CaZrO3 (R-3) | PBE0+SOC | theoretical direct band gap 7.331 eV
TiHf3S5Se3 (P3m1) | HSE06 | theoretical direct band gap 0.715 eV | hole effective mass mh* harmonically averaged over directions 0.273 m_e
AlGa3N2As2 (P3m1) | LAK (remark: doubtful: it includes the strain energy of another functional's geometry) | formation energy -0.2 eV atom⁻¹
ordered Mg0.75Zn0.25O (R-3m), -0.8% uniaxial strain parallel to [1-100] | PET-MAD-S 1.6+D3(BJ) (machine-learned potential) | strain energy 0.509 meV atom⁻¹ | stress along the uniaxial loading direction (positive for tension) -2.341 GPa
Rb2LaBiS4 (P2/m) | LDA | hole effective mass mh* harmonically averaged over directions 0.578 m_e
WCo4Al3 (I4/mmm), on the lattice of WRu4Al3 | HSE06 (remark: doubtful) | lowest q = 0 optical phonon frequency ν_opt (minus sign if imaginary) 142.5 cm^-1
CaO, -3% uniaxial strain parallel to [110] | PBEsol | strain energy 7.770 meV atom⁻¹ | stress along the uniaxial loading direction (positive for tension) -6.143 GPa
WPt2SSe5 (P3m1) | r2SCAN+rVV10 | theoretical band-gap energy 0.0 eV
BaCd2S3 (Immm), lattice parameters set to BaSr2S3 values | r2SCAN (remark: without LO-TO splitting) | highest-frequency Γ mode without LO–TO splitting 217 cm^-1
Sc4IrZn3 (P4/mmm) | PET-OMat-S (machine-learned potential) | lowest q = 0 optical phonon frequency ν_opt (minus sign if imaginary) 54.74 cm^-1
MgBeGe2P4 (I-4) | r2SCANh | theoretical direct band gap 2.087 eV
BaMgZn2 (Amm2) | r2SCAN+SOC | formation energy -0.1 eV atom⁻¹
LuMgNO (P4/mmm), biaxial ε∥ = +2%, (110) plane | r2SCAN | strain energy 10.95 meV atom⁻¹ | ⟨σ∥⟩ (tension positive) 7.035 GPa
m-HfO2 | r2SCAN | minimum nearest-neighbour distance for Hf 2.041 Å
Ga2Al3N5 (I4/mmm) | r2SCAN | isotropic average of the lattice thermal conductivity tensor at 300 K 24.78 W m⁻¹ K⁻¹ | lattice thermal conductivity perpendicular to the c axis at 300 K 26.91 W m⁻¹ K⁻¹ | mean phonon thermal conductivity κph at 300 K, excluding phonon-isotope scattering 24.95 W m⁻¹ K⁻¹
CaAlSbO (P63mc) | r2SCAN (remark: doubtful: two programs disagree under PBEsol) | average electron effective mass 0.27 m_e